DFT results

MgHfPt2Bi2 (space group I-42d)
functional: DFT (PBEsol)
cell volume per atom: 22.4 Å3/atom